crystal & space group & system & method & remark & mean electron effective mass [m_e] \\
\hline
trigonal CdHgZn$_{2}$S$_{4}$ & P3m1, no. 156 & - & r2SCAN & - & 0.14 \\
cubic BaSrZr$_{2}$O$_{6}$ & Fm$\bar{3}$m, no. 225 & - & TPSS & - & 0.50 \\
rhombohedral Hf$_{3}$Si$_{3}$N$_{8}$ & R3, no. 146 & - & TPSS & - & 1.02 \\
HfSnSSe3 & P3m1 & - & PBE+D3(BJ) & - & 0.39 \\
tetragonal potassium disilicate (K$_{2}$Si$_{2}$O$_{5}$) & I4$_{1}$/a, no. 88 & biaxially strained by -2% in the (110) plane & PBE+D3 & - & 0.51 \\
tetragonal Hf$_{2}$ZrTiO$_{8}$ & I$\bar{4}$2m, no. 121 & +2% uniaxial deformation along [110], cell otherwise fixed & r2SCAN & doubtful & 2.55 \\
monoclinic La$_{2}$TaSbO$_{8}$ & Cm, no. 8 & biaxially strained by +2% in the (010) plane & PBEsol & - & 1.41 \\
TiSi3O8 & R-3m & -2.25% biaxial strain in the (11-20) plane, other dimensions held & LDA & - & 2.83 \\
In2AlP2As & P3m1 & - & PBEsol & - & 0.07 \\
monoclinic WMo$_{3}$S$_{6}$Se$_{2}$ & Cm, no. 8 & +4.5% biaxial strain in (100), no Poisson relaxation & r2SCAN+D3(BJ) & doubtful: the gap is so narrow that the bands may be inverted & 0.58 \\
tetragonal YSc$_{2}$InN$_{4}$ & P4mm, no. 99 & - & PBE & - & 0.27 \\
hexagonal phosphorus(V) fluoride (PF$_{5}$) & P6$_{3}$/mmc, no. 194 & - & rev-vdW-DF2 & - & 0.72 \\
orthorhombic SrAl$_{2}$ZrO$_{6}$ & Imm2, no. 44 & - & PBE & - & 1.28 \\
monoclinic CdSnO$_{2}$ & P2$_{1}$/m, no. 11 & - & r2SCAN & - & 0.41 \\
monoclinic Sc$_{3}$AlIn$_{2}$N$_{6}$ & C2/m, no. 12 & - & LDA & doubtful & 0.28 \\
Ge3N4 & P31c & +3.6% uniaxial strain along [0001], other dimensions held & LDA & - & 0.25 \\
monoclinic GaAl$_{3}$N$_{4}$ & Pm, no. 6 & -2% uniaxial strain parallel to [100] & PBE+D3(BJ) & - & 0.28 \\
monoclinic Cd$_{8}$SSe$_{7}$ & Pm, no. 6 & [100]–[001] shear strain: +2.25% & PBE & - & 0.08 \\
rhombohedral Sr$_{2}$OTe & R$\bar{3}$m, no. 166 & - & PBE & doubtful & 0.29 \\
Zn2SSe & R3m & at 3 GPa & PBEsol & - & 0.14 \\
monoclinic BaPO$_{3}$ & P2$_{1}$/c, no. 14 & +3% uniaxial deformation along [100], cell otherwise fixed & PBE & - & 1.11 \\
ZrCl4 & P2/c & at 1.5 GPa & PBE+D3(BJ) & - & 2.25 \\
platinum ditelluride (PtTe$_{2}$) & - & sheet, uniaxial strain of +0.75% parallel to the shortest primitive vector & PBE+SOC & doubtful & 0.21 \\
rhombohedral BiAlO$_{3}$ & R3m, no. 160 & - & PBE & - & 0.32 \\